First-principles data

formula  symmetry  theory  remark  result
CuPtRhS4  Imma, orthorhombic  r2SCAN+SOC  The undoped crystal's own electrons and holes change the coefficient by 10 μV/K or more up to 10¹⁹ per cm³ at 600 K and up to 10²⁰ at 900 K, and the second set's often at heavier doping and lower temperature too. Those values, of which some even have their sign reversed, hang on the gap, and on giving electrons and holes the same relaxation time. r2SCAN usually makes a gap too narrow. HSE06 gives these bands a gap of 1.32 eV  undoped Seebeck coefficient (a, 600 K) -348 μV/K; undoped Seebeck coefficient (a, 900 K) -266 μV/K; undoped Seebeck coefficient (b, 600 K) -485 μV/K; undoped Seebeck coefficient (b, 900 K) -354 μV/K; undoped Seebeck coefficient (c, 600 K) -484 μV/K; undoped Seebeck coefficient (c, 900 K) -343 μV/K
SrCaSn  Pnma, orthorhombic  r2SCAN+SOC  The undoped crystal's own electrons and holes change the coefficient by 10 μV/K or more up to 10¹⁸ per cm³ at 600 K and up to 10¹⁹ at 900 K, and the second set's often at heavier doping and lower temperature too. Those values, of which some even have their sign reversed, hang on the gap, and on giving electrons and holes the same relaxation time. r2SCAN usually makes a gap too narrow. HSE06 gives these bands a gap of 0.64 eV  undoped Seebeck coefficient (300 K) -390 μV/K; undoped Seebeck coefficient (600 K) -270 μV/K; undoped Seebeck coefficient (900 K) -230 μV/K
Cu2Te2Se5  C2/m, monoclinic  r2SCAN+SOC  The undoped crystal's own electrons and holes change the coefficient by 10 μV/K or more up to 10²¹ per cm³ at 300 K, up to 10²¹ at 600 K and up to 10²¹ at 900 K, and the second set's often at heavier doping and lower temperature too. Those values hang on the overlap, and on giving electrons and holes the same relaxation time. r2SCAN can close a real gap  undoped Seebeck coefficient (300 K) 19 μV/K; undoped Seebeck coefficient (600 K) 15 μV/K; undoped Seebeck coefficient (900 K) 12 μV/K
AgTiVO5  C2/c, monoclinic  r2SCAN+SOC  The undoped crystal's own electrons and holes change the coefficient by 10 μV/K or more up to 10¹⁸ per cm³ at 900 K, and the second set's often at heavier doping and lower temperature too. Those values hang on the gap, and on giving electrons and holes the same relaxation time. r2SCAN usually makes a gap too narrow. HSE06 gives these bands a gap of 2.74 eV; The holes are so heavy that they may hop rather than move in bands, which the calculation assumes  undoped Seebeck coefficient (900 K) -720 μV/K